Calculated properties

With RPBE at r2SCAN's lattice, we obtain for a nearest-neighbor Al_Si–C_Si pair in β-silicon carbide (3C polytype, charge -1, Cs symmetry, local vibrational mode: the 3rd highest of 4, in a phonon gap) (remark: its lab check passed, but had no case like this) a ν_harm of 693 cm⁻¹. With rev-vdW-DF2, we obtain for the band of the Si-Cl stretch of Cl bonded to Si (one mode per cell) at the reacting site before the step Cl* + H* → HCl(g) (at neighbouring atoms of two dimers in one row (Si-Cl and C-H)) on otherwise adsorbate-free Si(001)(2×1) (cell covering 2.4 square nanometres) a ν̃_harm of 479 cm⁻¹.